crystal  space group  theory  field gradient Vzz (Co) [×10²¹ V/m²]  field gradient's asymmetry (Co)  quadrupole coupling size (Co) [MHz]  highest NQR line (Co) [MHz]  field gradient Vzz (Zn) [×10²¹ V/m²]  field gradient's asymmetry (Zn)
tetragonal CoRh3Zn2  P4/mmm, no. 123  DFT-r2SCAN  -0.15  0.00  1.56  0.334  -0.25  0.00